Simulation summary

Formula; Space group; Case; Method; Result
Pt2GeSn; Pmmn; -; optB88-vdW; ΔE_f -0.38 eV atom⁻¹
P₅Sb; No. 11; (001) surface plane, 10.8 Å film; DFT-r2SCAN; "nearest-neighbor distance averaged over all atoms 2.261 angstrom; geometric slab thickness excluding atomic radii 10.72 angstrom; minimum nearest-neighbour distance 2.187 angstrom"